SiF$_2$Br⁻ + F dissociation channel of electron attachment to an isolated SiF$_3$Br molecule by PBE0-D3(BJ)//ωB97X-D3(BJ) (remark: not checked against measurements) => reaction threshold energy from thermochemistry at 0 K 3.91 eV
TeCl⁺ + Cl + 2e⁻ channel in electron ionization of gaseous TeCl$_2$ by PBE0-D3(BJ)//ωB97X-D3(BJ) (remark: not checked against measurements) => reaction threshold energy from thermochemistry at 0 K 11.39 eV